| Formula | Space group | System | Theory | Remark | Electron effective mass [m_e] | experiment |
|---|---|---|---|---|---|---|
| rhombohedral Ni$_{3}$PtO$_{6}$ | R3 | - | DFT-r2SCAN | - | 2.41 | - |
| orthorhombic ScSO | Cmce | - | r²SCAN+rVV10 | doubtful | 0.72 | - |
| rhombohedral CdPb$_{4}$STe$_{4}$ | R3m | - | DFT (LDA) | doubtful | 0.12 | - |
| trigonal Rb$_{3}$ClBr$_{2}$ | P-3m1 | - | PBEsol+SOC | - | 0.38 | - |
| MgY2ZrN4 | I-42m | - | mBEEF | - | 0.82 | - |
| tetragonal GaLiSe$_{2}$ | P-4m2 | - | DFT-PBEsol | - | 0.16 | - |
| orthorhombic In$_{2}$SSe$_{2}$ | Imm2 | - | DFT-HSE06 | - | 0.19 | - |
| orthorhombic KRbCs$_{2}$H$_{4}$ | Cmmm | - | DFT-r2SCAN | doubtful | 0.51 | - |
| rocksalt SrO | Fm-3m | at 16 GPa | DFT-r2SCAN | - | 0.48 | SrO (Fm-3m) at ambient pressure: electron mass 0.77 m_e (polaron, Hall mobility) |
| rhombohedral AlGa$_{4}$P$_{2}$As$_{3}$ | R3m | - | MS2 | - | 0.10 | - |
| tetragonal Zn$_{2}$PAt | I-42d | - | DFT-PBEsol | - | 0.09 | - |
| orthorhombic Cd$_{3}$PbSeTe$_{3}$ | Pmm2 | - | DFT (LDA) | - | 0.24 | - |
| tetragonal Al$_{2}$RbKO$_{4}$ | I-4 | - | DFT-PBEsol | - | 0.40 | - |
| orthorhombic Cu$_{2}$TlRbI$_{4}$ | I222 | - | DFT-PBEsol | - | 2.45 | - |
| monoclinic BiYS$_{2}$Se | P2/m | - | MGGAC | - | 0.36 | - |
| monoclinic Ba$_{4}$SiGeTe$_{8}$ | Pm | - | PBEsol+D3(BJ) | doubtful | 0.64 | - |
| orthorhombic AgBC$_{4}$P$_{2}$N$_{2}$ | Cmm2 | - | MS0 | doubtful | 2.59 | - |
| monoclinic Ca$_{2}$Sr$_{2}$IBr$_{7}$ | Cm | - | HLE17 | doubtful | 1.43 | - |
| BiPSe2I2 | Pm | - | r²SCAN+D3(BJ) | - | 0.28 | - |
| monoclinic LuRb$_{2}$SbTe$_{4}$ | P2/m | - | optB88-vdW | doubtful | 0.20 | - |
| cubic SnCdCs$_{2}$I$_{6}$ | Fm-3m | - | DFT-PBEsol | - | 0.18 | - |
| trigonal Al$_{3}$InP$_{2}$Sb$_{2}$ | P3m1 | - | WC | doubtful: the gap is so narrow that the bands may be inverted | 0.21 | - |
| triclinic GaCsTe$_{2}$ | P-1 | - | DFT-PBEsol | - | 0.52 | - |
| rhombohedral NbAl$_{2}$LiO$_{6}$ | R3 | - | DFT-r2SCAN | - | 2.50 | - |
| tetragonal In$_{3}$LiP$_{2}$Se$_{2}$ | P-4m2 | - | DFT-r2SCAN | - | 0.13 | - |
| cubic GaPtTiLi | F-43m | - | DFT-HSE06 | - | 3.73 | - |
| trigonal AlRaO$_{6}$I | P312 | - | DFT (LDA) | - | 0.52 | - |
| orthorhombic PdCs$_{2}$Se$_{2}$ | Immm | - | DFT-PBEsol | doubtful | 0.96 | - |
| Al4BAs3Sb2 | Cm | - | DFT-r2SCAN | - | 0.29 | - |
| rhombohedral BiInRb$_{2}$Br$_{6}$ | R3 | - | DFT-r2SCAN | - | 0.43 | - |
| triclinic PTeS$_{2}$ | P1 | - | DFT (LDA) | - | 0.35 | - |
| monoclinic NaK$_{3}$Rb$_{2}$F$_{6}$ | C2 | - | DFT (LDA) | - | 0.54 | - |